Relaxed structures from a DFT study of the gas-phase ligand exchange TiHI3 + SiH4 → TiH2I2 + SiH3I

They can include metastable forms and fragments. Learned potentials proposed many of the starting structures.

The products' complex (5 H, 3 I, 1 Si and 1 Ti atoms, singlet), relaxed in ωB97X-D3(BJ):
10
pbc="F F F"
Ti 1.222 0.279 -1.145
H 0.397 1.575 -1.714
I 1.821 -0.943 -3.298
I 0.362 -1.89 0.389
I 2.854 1.427 0.433
Si -1.351 -0.447 1.401
H -1.852 -1.202 2.573
H -0.369 0.658 -0.843
H -0.679 0.799 1.813
H -2.406 -0.256 0.39
